crystal	space group	system	method	remark	migration barrier for interstitial Cu along the easiest path, by HSE06 [eV]
ilmenite-type MgGeO3	R-3	ion: Cu, by: interstitial, directions: 1	a search for hops corrected in HSE06 (with a learned potential, which alone relaxed some or all structures)	-	0.92
α-hafnium oxide phosphate	-	-	a search for hops corrected in HSE06 (with a learned potential, which alone relaxed some or all structures)	-	0.752
O10 Sr1 V4	P-1	-	HSE06 (on a learned potential's structures, which DFT didn't relax again where its forces were small, with any size correction from that potential's own relaxations, and in HSE06's lattice)	here with no correction for the supercell's size	0.694
C1 Ga3 N3 Si1	Pm	-	HSE06 (on a learned potential's structures, which DFT didn't relax again where its forces were small, with any size correction from that potential's own relaxations, and in HSE06's lattice)	-	1.057